Simulation summary

α-alumina in R-3c, P incorporated on the Al sublattice, spin state with total moment 1 μB for defect charge +1 and 0 μB for defect charge 0 | HISS (remark: one charge is never the lowest (negative U); such values missed their lab check) | relaxation energy in charge state +1, from the equilibrium geometry of charge state 0 1.82 eV | S (q = +1, from the q = 0 geometry) 25 | ħω_eff, charge state q = +1, along the +1/0 configuration coordinate 67 meV | relaxation energy in charge state 0, from the equilibrium geometry of charge state +1 1.99 eV | S (q = 0, from the q = +1 geometry) 27 | ħω_eff, charge state q = 0, along the +1/0 configuration coordinate 67 meV
amorphous SiO2 with 4.1×10¹⁴ OH/cm², reaction [C2H3O2]* + MoOCl4 → Cl* + [C2H3O2]MoOCl3 at a full inhibitor layer of acetic acid (bound by AcOH + OH* → C2H3O2* + H2O; 3.4 per nm²), at a gas pressure of 10 Pa, in a 1.45 nm² simulation cell | transition-state theory on optB88-vdW//r2SCAN+rVV10 (remark: not checked against measurements; an unconfirmed saddle; one patch of a glass that a learned potential made; the slab has a lower form; with estimated vibrations) | activation energy for reaction out of the adsorbed state from the Arrhenius equation at 400 °C 1.74 eV | log k (base 10, k in s⁻¹) for the surface reaction from the adsorbed state at 400 °C 0.2 | log10(k_rev/s⁻¹) at 400 °C 4.5 | log10 of the reactive uptake coefficient at 400 °C -9.3
the gas-phase reaction AlH3(C2H4) → AlH3 + C2H4 | r2SCAN-D4//PBE0-D3(BJ) (remark: this method missed its lab check) | bond-breaking enthalpy at 298 K 53.0 kJ/mol
polar orthorhombic Hf0.5Zr0.5O2(001) thin film (space group Pca2_1) with cobalt-terminated CoSi2(001) top and bottom electrodes shorted together, 8 cation planes thick, ordered alloy, fluorite-type CoSi2 strained to fit the film, abrupt single-domain model, polarization counted from cubic fluorite, polarized from bottom to top, with one O moved from the film's outermost layer into the electrode at the top interface, one per 53 Å², neutral cell, planes counted from the interface that the polarization points away from | r2SCAN+rVV10 (remark: not checked against measurements; the electrode is strained by up to 5.1%) | DOS at the Fermi level in cation layer 1 0.038 per eV per cation | DOS at the Fermi level in cation layer 2 0.0025 per eV per cation | DOS at the Fermi level in cation layer 3 0.00021 per eV per cation | DOS at the Fermi level in cation layer 4 2.1e-05 per eV per cation | DOS at the Fermi level in cation layer 5 6.9e-05 per eV per cation | DOS at the Fermi level in cation layer 6 0.00075 per eV per cation
gaseous RuH2(CO)2⁺, rearranged, cation of: dicarbonyldihydridoruthenium | ωB97M-V//ωB97X-D3(BJ) | ground-state multiplicity 2
palladium silicide (Pd2Si) in P-62m, (10-10) surface plane, outer planes as cut: Pd2Si/Pd/Si/Pd at depths of 0.0/1.5/1.9/2.2 Å | r2SCAN+rVV10//rev-vdW-DF2 (remark: not checked against measurements) | γ_surf 1.8 J/m2
amorphous HfO2 with 6.7×10¹⁴ OH/cm², reaction O-H* + InMe3 → O-InMe2* + CH4 (InMe3 = trimethylindium), at a gas pressure of 10 Pa, in a 1.19 nm² simulation cell | transition-state theory on ωB97M-V//r2SCAN+rVV10 (remark: r2SCAN+rVV10 missed its lab check on sticking probabilities; one patch of a glass that a learned potential made) | activation energy for reaction out of the adsorbed state from the Arrhenius equation at 250 °C 0.56 eV | log k (base 10, k in s⁻¹) for the surface reaction from the adsorbed state at 250 °C 7.1 | log10(k_rev/s⁻¹) at 250 °C -0.7 | log10 of the reactive uptake coefficient at 250 °C -0.3
Al2Sc in Fd-3m, interstitial O | PBEsol + defect scattering theory (remark: not checked against measurements) | residual resistivity increase per at.% of defects, dilute limit 25.7 μΩ cm per at.%
a shorted capacitor of tetragonal (P4mm) PbTiO3 (001) between SrO-ended SrIrO3(001) electrodes, 17 cation planes thick, ending in TiO2, cubic perovskite SrIrO3 strained to fit the film, abrupt single-domain model | TASK on r2SCAN+rVV10 geometries (remark: not checked against measurements; carriers spilled into the film in r2SCAN+rVV10, so barriers and fields reflect a pinned band edge, not the interface) | E⊥ in the film (normal to the film plane, negative if opposing P) -5.2 MV/cm
4H-silicon carbide, S incorporated on the Si sublattice, Si_k site, net magnetic moment 1 μB when the charge is +1 and 0 μB when it is 0 | HISS (remark: the same atoms are lower as another defect; this method missed its lab check) | (0/+1) thermodynamic transition level above the valence band edge 2.56 eV | (0/+1) thermodynamic transition level below the conduction band edge 1.12 eV [experimental value: SiC (4H, P63mc): defect level below the conduction band 410 meV (for S, donor, deeper level, assigned to cubic site, Hall effect), defect level below the conduction band 275 meV (for S, donor, hexagonal site (assignment uncertain), Hall effect)]
Ta-doped β-Ga2O3 (C2/m, 4.17% of Ga sites substituted, 1.6×10²¹ cm⁻³), ordered array of neutral impurities, 6 nearest-neighbor O, pure host's r2SCAN lattice, spin-orbit coupling neglected | LAK on r2SCAN geometries (remark: the same calculation in HSE06 missed its lab check) | band-filling shift of the absorption edge for as many electrons in the rigid bands of the dopant-free host 1.350 eV | electron optical mass (pristine host, rigid-band model, same carrier concentration) 0.483 m₀ | unscreened Drude plasma frequency of the pure host with equivalent rigid-band electron doping 2.13 eV
gas-phase abstraction Cu(iPr-amd) + CH3 → Cu(CH3CH(CH3)NC(CH2)NCH(CH3)CH3) + CH4, iPr-amd: N,N'-diisopropylacetamidinate | transition-state theory with Eckart tunneling on ωB97M-V//ωB97X-D3(BJ) (remark: not checked against measurements) | common logarithm of the high-pressure limiting rate coefficient in cm³ molecule⁻¹ s⁻¹ at 100 °C -18.7 | common logarithm of the high-pressure limiting rate coefficient in cm³ molecule⁻¹ s⁻¹ at 200 °C -17.8 | common logarithm of the high-pressure limiting rate coefficient in cm³ molecule⁻¹ s⁻¹ at 300 °C -17.1 | common logarithm of the high-pressure limiting rate coefficient in cm³ molecule⁻¹ s⁻¹ at 400 °C -16.6
lone Ar atom on a substrate-free pristine SiO2 bilayer with a hexagonal lattice, at the saddle point for passage through the sheet | r2SCAN+rVV10 | sheet deformation energy 0.17 eV | total spin moment Ms 0.00 μB
T2-V5SiB2, r2SCAN-optimized geometry | HSE06 + Boltzmann transport with a constant mean free path (remark: the same calculation in r2SCAN missed its lab check) | nH(295 K) from the magnitude of the mean Hall coefficient 1.36 ×10²² cm⁻³ | μ_Hall/ℓ (T = 295 K, MFP ℓ in nm) 2.76 cm²/Vs
a-InGaZnO (In:Ga:Zn = 2:2:1), Ga atom (bonded to 5 O; 2.70 Å from the defect) at interstitial H (charge -1; as a hydroxyl; nearest metals Ga at 2.3 Å, In at 2.6 Å, In at 2.7 Å, Ga at 2.7 Å and In at 2.9 Å) | LAK on r2SCAN geometries (remark: such values missed their lab check; a learned potential made the glass; the structure isn't a minimum in HSE06; metals trap two of the electrons, and in HSE06 such forms are almost never as stable as charge +1) | ⁷¹Ga quadrupole coupling constant (C_Q) 13.2 MHz
cyclo[C(CF3)CHC(CF3)OSiO] adsorbed on Rh(211) | r2SCAN+rVV10//rev-vdW-DF2 (remark: the same calculation in rev-vdW-DF2 missed its lab check; the slab's lower magnetic state isn't used) | formation energy relative to HF(g), CH4(g), H2O(g), SiH4(g) and H2(g) 5.25 eV
the reaction tmeda* → CH3N(CH3)CH2CHN(CH3)CH3* + H* on Ni/Si-terminated NiSi(010) (axes b < a < c), tmeda: tetramethylethylenediamine | rev-vdW-DF2 (remark: not checked against measurements) | ΔrE for separately adsorbed species -0.78 eV
gas-phase abstraction reaction of ScCl3 with CH3 to give ScCl2 and CH3Cl | ωB97X-D3(BJ) | partial atomic charge (Hirshfeld) on Sc in product 1 0.66 e | newly formed C–Cl bond distance in product 2 1.77 Å | Mayer bond index for the C-Cl bond formed in the second product 0.97 | Hirshfeld atomic charge of C in the second reaction product -0.08 e
pre-reactive complex for the oxidative addition reaction RhCl(CO) + HI → RhHClI(CO) in the gas phase, multiplicity = 3 | ωB97X-D3(BJ) | I–H separation for the bond that undergoes scission in the reaction 1.61 Å | Mayer bond order for the iodine–hydrogen bond that undergoes cleavage in the reaction 0.94 | Rh-I bond distance (bond that forms during the reaction) 2.79 Å | Mayer bond order of the new Rh–I bond made by the reaction 0.44 | Rh-H bond distance (bond that forms during the reaction) 3.11 Å | Mayer bond order of the new Rh–H bond made by the reaction 0.00
t-phase Hf0.5Zr0.5O2 (space group P42/nmc) with 6.25 cation% Ti, 0% biaxial strain relative to the polar phase's (001) plane, lowest-energy orientation for this phase, one Hf15Zr15Ti2O64 SQS cell | HSE06 on r2SCAN+rVV10 geometries (remark: not checked against measurements) | highest occupied electronic level measured from that of the polar Pca2_1 film, with energies lined up at the anions -0.14 eV | conduction band minimum relative to that of the polar Pca21 film (aligned at the anions) 0.35 eV
half-Heusler HfRuSb, r2SCAN-optimized geometry | PBEsol + Boltzmann transport with a constant mean free path (remark: the same calculation in r2SCAN missed its lab check) | weak-field ordinary Hall coefficient at 295 K 2.23 ×10⁻¹⁰ m³/C
In diffusion along the Σ5(310)[001] STGB in fcc Cu | r2SCAN meta-GGA (remark: this method missed its lab check) | Arrhenius activation energy for diffusion along [001], including any point-defect formation term 1.60 eV | Arrhenius activation energy for diffusion along [1-30], including any point-defect formation term 1.71 eV | minimum activation energy over directions, referenced to bulk diffusion -0.09 eV | activation energy in the easiest direction minus the bulk value, plus the segregation energy -1.15 eV
O interstitial in amorphous In-Ga-Zn-O (In:Ga:Zn = 1:4:1), at a site where it rests at charge 0 as a peroxide ion, with O bonded to Ga at 2.03 Å, Ga at 2.10 Å, and O bonded to Zn at 2.03 Å, In at 2.17 Å, In at 2.25 Å | HSE06 (relaxed in HSE06) (remark: a learned potential made the glass; not checked against measurements, and a related check on crystals missed; one site in one model) | (-2/-1) thermodynamic transition level below the conduction band edge 1.87 eV | (-2/-1) thermodynamic transition level above the valence band edge 1.17 eV
Σ67 (337)[1-10] symmetric tilt grain boundary in fluorite NiSi2 | RPBE (remark: not checked against measurements; a lower structure may exist; may depend on the cell's size) | σGB (grain boundary energy) 0.649 J/m2
iridium (Ir) in Fm-3m, diffusion of interstitial Cl, Cl2 atmosphere at 1 bar, treated as a dilute solid solution with no compound precipitation | PBEsol + harmonic transition-state theory on rescaled r2SCAN geometries and vibrations (remark: not checked against measurements; the small cell strains the interstitial, raising its energy; the small cell strains the saddle, raising its energy) | log₁₀[Φ/(atoms m⁻¹ s⁻¹)] at 100 °C -121.5 | log₁₀[Φ/(atoms m⁻¹ s⁻¹)] at 400 °C -59.5 | log₁₀[Φ/(atoms m⁻¹ s⁻¹)] at 800 °C -30.8
a-InGaZnO (In:Ga:Zn = 1:2:1), H atom (neighbours Ga at 1.60 Å (which has 4 O); nearest O at 2.57 and 2.58 Å) at interstitial H (charge -1; as H on metal; nearest metals Ga at 1.6 Å, Ga at 2.4 Å, Ga at 2.7 Å, Ga at 2.8 Å and Zn at 3.4 Å) | LAK on r2SCAN geometries (remark: such values missed their lab check, which had only other elements; a learned potential made the glass; usually not the lowest form at this charge) | ²H QCC (C_Q) 0.067 MHz | quadrupole asymmetry parameter η 0.11
a-InGaZnO (In:Ga:Zn = 3:1:2), In atom (bonded to 6 O; 3.31 Å from the defect) at interstitial H (charge -1; as a hydroxyl; nearest metals Zn at 2.4 Å, Zn at 2.4 Å, Zn at 2.5 Å, In at 2.8 Å and In at 2.9 Å) | LAK on r2SCAN geometries (remark: such values missed their lab check, which had only other elements; a learned potential made the glass; metals trap two of the electrons, and in HSE06 such forms are almost never as stable as charge +1) | ¹¹⁵In NMR quadrupolar coupling parameter C_Q 129 MHz
a-InGaZnO (In:Ga:Zn = 3:1:1), O atom (bonded to 3 In and 1 Zn; 3.69 Å from the defect) at an O vacancy (charge +2; the missing O was bonded to 2 In and 2 Zn; nearest metals In at 2.2 Å, In at 2.3 Å, Zn at 2.4 Å, Zn at 2.8 Å and Zn at 3.0 Å) | r2SCAN meta-GGA (remark: not checked against measurements; a learned potential made the glass; without the cell's charged background, about 0.2 eV higher per unit of positive charge; with the core hole its sign may differ) | initial-state O 1s core-level binding energy shift relative to the O average in the defect-free film -0.16 eV | initial-state O 1s core-level shift (CLS) from the same atom's binding energy in the pristine structure 0.17 eV
vacancy-compensated Cr-doped Pca2₁ HfO2, Cr on 6.25% of cation sites and vacancies on 1.56% of O sites, fully relaxed, single Hf30Cr2O63 SQS | HSE06 hybrid DFT (remark: not checked against measurements) | mean electronic dielectric constant 4.43
titanium disilicide (TiSi2) in Fddd, free-standing 0.87 nm thick (111) film, 14-atomic-layer slab, Si termination on both sides, each truncated 0.28 Å above the underlying Si layer, current in the [1-10] direction at 300 K, axes chosen so that a < b < c | RPBE on rescaled r2SCAN geometries (remark: not checked against measurements; partly reconstructed from the ideal cut) | conductance per unit width in the ballistic limit (Fermi energy shifted by -0.2 eV) 5.55 G₀/nm | conductance per unit width in the ballistic limit (Fermi energy shifted by -0.1 eV) 4.99 G₀/nm | conductance per unit width in the ballistic limit (Fermi energy shifted by +0.1 eV) 4.52 G₀/nm | conductance per unit width in the ballistic limit (Fermi energy shifted by +0.2 eV) 3.77 G₀/nm
triply Si-backbonded Si dangling-bond defect with additional F close to where HfO2 meets the (001) face of silicon, at a depth of 0.6 Å in Si, measured from interface 1 between its upper (001) face and HfO2 | HISS (remark: one site in one model; the site was built around H, so may be tight; a lower structure may be missing; not checked against measurements) | binding energy of F relative to a free F atom (positive if bound), charge state 0 before and after binding 5.44 eV | fluorine binding energy referenced to the free atom for a Fermi level in the middle of the silicon band gap (positive when bound) 5.44 eV | binding energy Eb with respect to a free F atom (EF at the Si CBM, Eb > 0 if bound) 5.22 eV
(110) surface of molybdenum carrying 3.6 O per nm² on the terrace, etch step *MoO2 + *O → MoO3(g) (the Mo is an adatom, and takes O from the terrace), cell area 1.12 nm² | r2SCAN+rVV10 (remark: not checked against measurements; its electronic state is in doubt) | reaction energy to the adsorbed product in its most stable configuration found 0.71 eV | E_des of the product from its lowest-energy adsorbed state found 6.83 eV